compound  system  theory  remark  result
Zn on Al's site near the interface of amorphous Al2O3 on amorphous InGa3Zn2O8  1.5 Å into the amorphous Al2O3 from interface 1, at a site bonded to 4 O  HSE06 hybrid DFT  one site in one model  net spin polarization N↑ − N↓ in charge state -1 0.00 Bohr magnetons; nearest-neighbour distance of the Zn atom (Zn–O), q = -1 1.913 Å; IAO charge of the Zn atom, charge state -1 1.56 e
Se_N at a two-Si-backed N dangling-bond site near the interface of Si3N4 with the polar faces of GaN  2.5 Å into the amorphous Si3N4 from interface 2, the N face, (000-1), of GaN against Si3N4  HSE06 hybrid DFT  one site in one model  net spin polarization N↑ − N↓ in charge state 0 0.00 Bohr magnetons; nearest-neighbour distance of the Se atom (Se–Si), q = 0 2.203 Å; IAO charge of the Se atom, charge state 0 -0.52 e